DFT results

Sr2Ca3Pd4 (P21/c) was studied in r2SCAN, where its V/N equals 25.9 Å^3/atom. Within r2SCAN, Zr2BeP (P21/m) is found to have a V/N of 16.1 Å^3/atom.